Calculated properties

formula  case  theory  remark  E_seg relative to a substitutional site in bulk MoSi2 (negative if bound) [eV]
B-for-Si substitution at the (114)[1-10] symmetric tilt grain boundary in MoSi2 with the C11b structure  substituting for Si 2.6 Å from the boundary plane, one solute atom per 0.81 nm²  r2SCAN  not checked against measurements  -0.46